Q: What does HSE06 on r2SCAN geometries give for an In atom (bonded to 5 O; 3.96 Å from the defect) at an O vacancy with one H 2.4 Å away (charge -1; as H on metal; the missing O was bonded to 2 In and 2 Zn; the metals nearest to the vacant site are In at 1.8 Å, Zn at 2.2 Å, In at 2.4 Å, Zn at 2.4 Å and Zn at 3.5 Å) in amorphous oxide of In and Zn in the atomic ratio 1:2 (remark: such values missed their lab check, which had only other elements; a learned potential made the glass; it may ionize in a larger cell; metals trap two of the electrons, and in HSE06 such forms are almost never as stable as charge +1)?
A: The quadrupole coupling constant C_Q of ¹¹⁵In is 300 MHz.

Task: estimate the ωB97X-D3(BJ) result for the prereaction complex for gas-phase formation of Sn(OH)2Cl2 and HCl from Sn(OH)Cl3 and H2O by protonolysis (singlet spin state).
Answer: interatomic distance R(Sn-Cl) for the bond cleaved during the reaction 2.31 Å, Mayer bond order of the Sn–Cl bond broken in the reaction 0.97, interatomic distance R(H-O) for the bond cleaved during the reaction 0.97 Å, Mayer bond order of the H–O bond broken in the reaction 0.96, Sn-O internuclear distance for the bond formed in going from reactants to products 2.38 Å and Mayer bond index of the Sn-O bond that the reaction creates 0.36

Task: estimate the r2SCAN-D4//ωB97X-D3(BJ) result for the homogeneous gas-phase protolytic reaction between Hf(NH2)I3 and NH3 producing Hf(NH2)2I2 and HI (remark: the same calculation in ωB97M-V missed its lab check on activation energies; the saddle lies below the separated products).
Answer: ΔH‡(298 K) relative to separated reactants on the singlet surface 54.2 kJ mol⁻¹

Task: estimate the r2SCAN result for a Ga atom (with a share of the trapped electrons; neighbours O at 1.81, 1.85 and 2.02 Å; nearest metal Ga at 2.40 Å; 1.7 Å from the defect) at an O vacancy with one H 2.3 Å away (charge -1; as H on metal; the missing O was bonded to 3 Ga; the metals nearest to the vacant site are Ga at 1.0 Å, Ga at 1.7 Å, Ga at 3.0 Å, Ga at 3.5 Å and Ga at 3.6 Å) in amorphous Ga2O3 (a-Ga2O3) (remark: not checked against measurements; a learned potential made the glass; metals trap two of the electrons; includes a lasting rearrangement of the glass; without the cell's charged background, about 0.2 eV higher per unit of positive charge; with the core hole its sign may differ).
Answer: Ga 1s BE shift (initial state only) vs. mean Ga BE of the defect-free film -0.34 eV and initial-state contribution to the Ga 1s binding energy shift, referenced to the same atom with no defect present -0.20 eV